Computed values

[r²SCAN] SiAsCl (Pmn2_1): electronic dielectric constant = 5.45
[r²SCAN] Cs3BAs2 (Immm): electronic dielectric constant = 4.48
[r²SCAN] half-Heusler TiIrSb (F-43m): electronic dielectric constant = 16.21, lowest optical phonon frequency ω_opt(Γ) = 192 1/cm, highest Γ-point phonon frequency including LO–TO splitting = 264 1/cm
[r²SCAN] NaSn4(PO4)3 (R3c): electronic dielectric constant = 3.55